We ran ωB97X-D3(BJ) on the gas-phase conversion of WOCl4 to WO(N(CH3)2)Cl3 by SiH3N(CH3)2 with SiH3Cl as the byproduct and found that its W–N internuclear separation for the new bond in the first-listed product is 1.89 Å, its Mayer bond order (MBO) of the newly formed W–N bond in the first product is 1.34, its net atomic charge of W in the first product by Hirshfeld partitioning is 0.68 e, its length of the newly formed Si–Cl bond in the second product is 2.05 Å, its BO_Mayer(Si–Cl) of the new bond in product 2 is 1.13 and its Hirshfeld atomic charge of Si in the second reaction product is 0.34 e.
When gaseous W(NtBu) (name: (tert-butylimido)tungsten) is calculated with ωB97X-D3(BJ), the W–N distance is 1.688 Å.